Calculated properties

Task: estimate the r2SCAN result for the MgNi$_{2}$P$_{2}$ (100) surface (I4/mmm, #139) (5.7 Å thick layer).
Answer: ⟨d$_{NN}$⟩ 2.292 Å, separation of the film's two opposite outermost atomic planes 4.083 Å and smallest interatomic separation 2.142 Å

Q: What does PBEsol give for the YRuCo$_{2}$Ga$_{4}$ (10$\bar{1}$0) surface (R$\bar{3}$m, #166) (3.5 Å thick layer)?
A: The ⟨d$_{NN}$⟩ is 2.445 Å, the separation of the film's two opposite outermost atomic planes is 4.388 Å and the smallest interatomic separation is 2.258 Å.

Task: estimate the HSE06 result for the BaCuAs (001) surface (P2$_{1}$3, #198) (9.9 Å thick layer).
Answer: ⟨d$_{NN}$⟩ 2.643 Å, separation of the film's two opposite outermost atomic planes 8.600 Å and smallest interatomic separation 2.294 Å

Q: What does r2SCAN give for the (11-20) surface of millerite (NiS) (R3m) (9.4 Å film)?
A: The ⟨d$_{NN}$⟩ is 2.194 Å, the separation of the film's two opposite outermost atomic planes is 8.194 Å and the smallest interatomic separation is 2.163 Å.

Q: What does HSE06+D3 give for a free-standing 2D crystal of SnSe$_{5}$ (C2/m, #12) (4 layers thick)?
A: The ⟨d$_{NN}$⟩ is 2.645 Å, the thickness excluding van der Waals radii is 21.90 Å and the average interlayer spacing is 6.257 Å.

Q: What does HSE06 give for the BaCaZnP$_{2}$ (100) surface (Cmc2$_{1}$, #36) (4.2 Å thick layer)?
A: The ⟨d$_{NN}$⟩ is 2.551 Å, the separation of the film's two opposite outermost atomic planes is 5.958 Å and the smallest interatomic separation is 2.327 Å.

Q: What does r2SCAN give for the Zr$_{3}$IrRh$_{2}$Zn$_{3}$ (10$\bar{1}$0) surface (P$\bar{6}$2m, #189) (12.6 Å thick layer)?
A: The ⟨d$_{NN}$⟩ is 2.628 Å, the separation of the film's two opposite outermost atomic planes is 10.66 Å and the smallest interatomic separation is 2.578 Å.

Task: estimate the r2SCAN result for the tetragonal cerium dicarbide (110) surface (I4/mmm, #139) (13.1 Å thick layer).
Answer: ⟨d$_{NN}$⟩ 1.703 Å, separation of the film's two opposite outermost atomic planes 10.75 Å and smallest interatomic separation 1.292 Å

Q: What does r2SCAN give for the (100) surface of Rb2AgVSe4 (Fddd) (5.9 Å film)?
A: The ⟨d$_{NN}$⟩ is 2.636 Å, the separation of the film's two opposite outermost atomic planes is 8.113 Å and the smallest interatomic separation is 2.238 Å.

Task: estimate the HSE06 result for the (010) surface of InGaP2 (Cm) (4.0 Å film).
Answer: ⟨d$_{NN}$⟩ 2.347 Å, separation of the film's two opposite outermost atomic planes 2.691 Å and smallest interatomic separation 2.289 Å

Task: estimate the r2SCAN result for the BaRh$_{2}$Ge$_{2}$ (101) surface (I4/mmm, #139) (7.9 Å thick layer).
Answer: ⟨d$_{NN}$⟩ 2.606 Å, separation of the film's two opposite outermost atomic planes 6.473 Å and smallest interatomic separation 2.360 Å

Q: What does r2SCAN give for the Mg$_{4}$In$_{3}$ (110) surface (Immm, #71) (7.8 Å thick layer)?
A: The ⟨d$_{NN}$⟩ is 3.097 Å, the separation of the film's two opposite outermost atomic planes is 5.383 Å and the smallest interatomic separation is 3.074 Å.